First-principles data

beta-silicon carbide, V_C defect, 3C polytype, charge +1, spin 1/2, about Cs symmetry, nucleus: C with 4 Si at 1.86 to 1.90 Å, 3.57 Å from the atom with the most spin, mean of 4 alike; DFT-HSE06; ¹³C isotropic hyperfine parameter a_iso: 16.0 MHz; b(¹³C) (where A∥ = a + 2b): 2.91 MHz; atomic spin population (Voronoi partitioning): 0.029 electrons; local s-channel spin population (PAW-sphere projection): 0.003 electrons; p-orbital spin population in the atom's PAW sphere: 0.014 electrons